With revTPSS, we obtain for CeB4 (space group #127) a net magnetic moment μ of 0.00 Bohr magnetons per atom.
Calculations on chiolite (Na5Al3F14) with HSEsol yield a computed smallest direct band-gap energy E_g,dir of 9.16 eV.
Calculations on sulvanite Cu3VS4 (space group P-43m) with PBE+D3 yield a unit cell dimension a of 5.311 Å. Experiment gives Cu3VS4 (P-43m) a = 5.38 Å (H2_4, diffraction).
Calculations on CaSnO3 (space group #62) with MS2 yield a unit cell dimension a of 5.715 Å, a length of lattice vector b of 7.928 Å and a unit cell dimension c of 5.536 Å. Measurements on it find a = 3.93 Å (perovskite, cubic or pseudocubic cell, on the paper's own axes).